isolated slab with 6 metal-atom layers built from bulk ferroelectric Pca21 Hf₀.₅Zr₀.₅O₂ in the (100) orientation, P ∥ c, alternating Hf/Zr planes, 2 NH₃(ads)/26 Å² on each face by r2SCAN+rVV10 (remark: not checked against measurements; the lowest empty level may be a vacuum state; sensitive to the arrangement of H; the k-mesh can miss a band edge) → E_vac − E_CBM at the positive polar face 0.48 eV, E_vac − E_CBM at the negative polar face 1.20 eV, computed electronic band gap (counting any surface states) 3.1 eV
(111) slab in vacuum with 5 cation layers cut from bulk rhombohedral HfO₂ (space group R3), 5.1 × 5.1 × 5.1 Å cell setting, extra F⁻ on the positive side and F in place of O on the negative side, 1 each per 44 Å² cell by one-shot HSE06 on r2SCAN+rVV10 orbitals and geometries (remark: not checked against measurements; it may have no barrier to the lower form; only metastable; the k-mesh can miss a band edge) → bulk-referenced electron affinity (positive polarization face) 2.85 eV, E_vac − E_CBM(bulk) at the negative polar face 2.30 eV
isolated slab with 5 metal-atom layers built from bulk ferroelectric Pca21 ZrO₂ in the (111) orientation, c as polar axis, F⁻ bound to the positive polar surface and F on O sites of the negative one, areal density 1 per 46 Å² each by one-shot HSE06 on r2SCAN+rVV10 orbitals and geometries (remark: not checked against measurements; the k-mesh can miss a band edge) → bulk-referenced electron affinity (positive polarization face) 2.68 eV, E_vac − E_CBM(bulk) at the negative polar face 2.33 eV
substrate-free ultrathin film of anatase-type TiO₂ (parent space group I41/amd, (101) orientation, 4 cation layers), +2% in-plane biaxial strain, unpassivated by HSE06 on r2SCAN+rVV10 geometries (remark: not checked against measurements; the k-mesh can miss a band edge) → electron affinity from the bulk CBM, averaged over both surfaces 4.86 eV
a free-standing (100) film of 6 cation layers cut from θ (C2/m) Al2O3, indexed on a 11.8 × 2.9 × 5.6 Å cell, 2×1 cell, with 2 × (O replaced by 2 F) on each face per 33 Å² cell by one-shot HSE06 on r2SCAN+rVV10 orbitals and geometries (remark: not checked against measurements; the k-mesh can miss a band edge) → electron affinity from the bulk CBM, averaged over both surfaces 3.17 eV
free-standing (0001) film of 8 cation layers cut from layered hexagonal (P63/mmc) AlN, indices in the a, b, c = 3.3, 3.3, 4.1 Å setting, adsorbate-free by HSE06 on r2SCAN+rVV10 geometries (remark: not checked against measurements; the k-mesh can miss a band edge) → electron affinity from the bulk CBM, averaged over both surfaces 0.67 eV
isolated ZnO(0001) slab of 3 cation planes built from the P6_3mc wurtzite phase, cell: 2×2, cell area: 36 Å², adsorbates per cell: 2 × (F⁻ on positive face + H⁺ on negative face) by one-shot HSE06 on r2SCAN+rVV10 orbitals and geometries (remark: not checked against measurements; sensitive to the arrangement of H; the k-mesh can miss a band edge) → bulk-referenced electron affinity (positive polarization face) 5.24 eV, E_vac − E_CBM(bulk) at the negative polar face 3.47 eV
a free-standing (001) film of 7 cation layers cut from rutile (P42/mnm) SnO2, bare by one-shot HSE06 on r2SCAN+rVV10 orbitals and geometries (remark: not checked against measurements; a one-shot gap may be too wide; the k-mesh can miss a band edge) → electron affinity from the bulk CBM, averaged over both surfaces 4.66 eV
freestanding Ga₂O₃ membrane with (2̄01) faces and 6 cation layers, taken from the β polymorph (C2/m), indexed with a = 12.2 Å, b = 3.0 Å, c = 5.8 Å, (2×1) slab, each surface with 4 adsorbed H₂O per 45 Å² by r2SCAN+rVV10 (remark: not checked against measurements; some molecules are loosely bound and turn easily; sensitive to the arrangement of H; the k-mesh can miss a band edge) → electron affinity from the bulk CBM, averaged over both surfaces 4.17 eV